DFT results

Within DFT-r2SCAN, Cu₄Ga₃FeS₈ (space group C2, No. 5) is found to have a formation energy per atom of -0.7 eV/atom.